Computed values

According to r2SCAN+rVV10//rev-vdW-DF2, the elementary step SiHCl3* + * → SiHCl2* + Cl* on Rh(100) (remark: the same calculation in rev-vdW-DF2 missed its lab check; it probably has a faster way to split; further bonds break past the saddle) has a barrier height from the adsorbed reactant to the transition state of 0.08 eV and a saddle-point energy with respect to the gaseous reactant of -0.79 eV.